According to HISS, rhombohedral AgCuBr$_{6}$ (R-3, rhombohedral) (remark: without LO-TO splitting) has a highest zone-center phonon of 206 cm⁻¹.
At the r2SCAN level, rhombohedral Rb$_{4}$KH$_{5}$ (R-3m, rhombohedral) (remark: without LO-TO splitting) shows a highest zone-center phonon of 756 cm⁻¹.
According to PET-OMAD-S (machine-learned potential), orthorhombic BaPt$_{3}$O$_{6}$ (Cmmm, orthorhombic) (remark: without LO-TO splitting) has a highest zone-center phonon of 672 cm⁻¹.
According to PBEsol, GeSi2N4 (Fd-3m) (at 2.5 GPa) (remark: without LO-TO splitting) has a highest zone-center phonon of 940 cm⁻¹.
According to r2SCAN, orthorhombic RbLiH$_{2}$I$_{4}$ (I222, orthorhombic) (remark: without LO-TO splitting) has a highest zone-center phonon of 772 cm⁻¹.
At the PBEsol level, rhombohedral Ga$_{4}$Al$_{3}$As$_{3}$Sb$_{4}$ (R3m, rhombohedral) (remark: without LO-TO splitting) shows a highest zone-center phonon of 356 cm⁻¹.
At the PET-OMat-S (machine-learned potential) level, orthorhombic MgZr$_{3}$Zn$_{2}$NiAl$_{2}$ (Amm2, orthorhombic) (remark: without LO-TO splitting) shows a highest zone-center phonon of 332 cm⁻¹.
According to PET-OMat-S (machine-learned potential), SrCdBiF (P4/nmm) (+1% uniaxial strain along [110]) (remark: without LO-TO splitting) has a highest zone-center phonon of 213 cm⁻¹.
According to HSEsol, LiTiZnGa (Pmmm) (remark: without LO-TO splitting) has a highest zone-center phonon of 406 cm⁻¹.
At the PBEsol level, rhombohedral MgCN$_{2}$ (R-3m, rhombohedral) ((0001) biaxial strain, ε = -2%) (remark: without LO-TO splitting) shows a highest zone-center phonon of 2166 cm⁻¹.
At the vdW-DF2 level, tetragonal GeSi$_{4}$C$_{4}$Sn (I-4, tetragonal) (remark: without LO-TO splitting) shows a highest zone-center phonon of 686 cm⁻¹.
At the r2SCAN level, tetragonal AlInO$_{2}$ (I4mm, tetragonal) (remark: without LO-TO splitting) shows a highest zone-center phonon of 636 cm⁻¹.